Task: estimate the r2SCAN result for rhombohedral ordered Sn0.5Ge0.5 in R-3m (ε_biax = +3% in the (0001) plane, all other strains zero).
Answer: mean distance to the closest neighbouring atom 2.677 Å, minimum first-shell coordination distance d_min of Sn 2.680 Å and maximum distance from Sn to its first-shell neighbors 2.799 Å